DFT results

r2SCAN predicts that orthorhombic Sr₂VFeO₅ (Fmm2) has a net magnetic moment μ of 0.0 μB/atom.
WC predicts that a two-dimensional crystal of CuCl₂ (copper dichloride) (uniaxial strain of +1.5% in the sheet plane, transverse to the shortest primitive vector) (remark: doubtful) has a net magnetic moment μ of 0.0 μB/atom.